Task: estimate the RPBE//rev-vdW-DF2 result for CO2(ads) → CO(ads) + O(ads) on Rh(211) at an O precoverage of 15.0 nm⁻² (surface cell area 1.07 nm²) (remark: the surface itself rearranges; the barrier may be too high, as the path starts above the reactants' lowest state; the layer rearranges into a higher form than its reference, and a lower one may exist; the search may have missed a lower arrangement of the layer).
Answer: activation barrier relative to the adsorbed reactant 3.21 eV

Q: What does HSE06 ΔSCF on r2SCAN+rVV10 geometries give for a C atom (bonded to H, C and N; one of 2 alike) of intact adsorbed 1,3-dimethylimidazol-2-ylidene on Si0.5Ge0.5(100)-(2×1), with one H on each dimer atom (coverage 0.82 per nm²) (remark: one random arrangement of the alloy; at best metastable, as a reacted form is lower; a bond of the surface opens; less sure, as electrons probably drifted into a level that the hole pulls down)?
A: The carbon 1s ionisation energy referred to the adsorbate-free surface's vacuum level after calibration against a single measured line is 291.75 eV.

Q: What does r2SCAN+rVV10 give for H2 on the bare cobalt (0001) surface (coverage 1.19 per nm², reacted: split into 2 × H (on Co), 1 H-H bond opened) (remark: this method missed its lab check; other products may be lower)?
A: The E_ads for reactive adsorption from the gas phase (negative if exothermic) is -0.92 eV.

Q: What does HSE06-D3//r2SCAN+rVV10 give for GaMe3 adsorbed on bare MgO(100) (coverage 0.71 per nm², intact) (remark: not checked against measurements)?
A: The E_ad (negative values indicate attraction to the surface) is -1.64 eV.

Q: What does PBEsol ΔSCF on r2SCAN+rVV10 geometries give for a surface Al atom (bonded to 6 Ni and 2 Al, and to N of the adsorbate; 0.2 Å above the adsorbate-free surface's top heavy atom; one of 2 alike) beside intact adsorbed SiH(NMe2)3 on bare NiAl (110) substrate (coverage = 1.08/nm2) (remark: its lab check passed, but had no case like this; at best metastable, as a reacted form is lower)?
A: The E_B(Al 2p3/2) − E_B(substrate Al 2p3/2) is 0.27 eV.

Q: What does ωB97M-V/SMD//B3LYP-D4 give for the first transition state in the aqueous oxidation of the Si-H bond of SiH2(SiH3)-H (a cluster model of silicon) by HO2⁻ (3 further explicit waters, etchant at 1 mol/L, multistep oxidation; at this point: Si-O forms)?
A: The Wiberg bond order between the central Si and the leaving H is 0.93, the charge of the central Si in Knizia's intrinsic atomic orbital scheme is 0.46 e, the IAO atomic charge on the departing H atom is -0.16 e and the Si-O WBO (bond being formed) is 0.18.

Q: What does ωB97M-V/C-PCM//B3LYP-D4 give for the aqueous cleavage of the Si-O bond of Si(OH)3-OCH3 (a cluster model of deposited SiO2) by HF (3 further explicit waters, etchant at 1 mol/L, an alternative to the lowest path found, associative path) (remark: this method missed its lab check)?
A: The Δ‡G at 25 °C (greatest increase from the reactants or any preceding local minimum) is 89.2 kJ/mol.

Task: estimate the ωB97X-D3(BJ) result for the gas-phase reaction TiCl4 + cyclo[CH2SiH2CH2SiH2] → Ti(CH2SiH2CH2SiH2Cl)Cl3 (second reactant: a molecular model of a carbosilane ring of two Si; surface modeled: a low-k organosilicate).
Answer: length of the first reactant's titanium–chlorine bond undergoing reaction 2.16 Å, Mayer bond order of the first reactant's reacting titanium–chlorine bond 1.20, Hirshfeld charge of Ti in the first reactant 0.42 e, bond distance d(Si–C) (reactant 2, reacting bond) 1.89 Å, Si–C Mayer bond order in the second reactant (reacting bond) 1.03 and Hirshfeld charge q(Si) at the reaction centre of the second reactant 0.34 e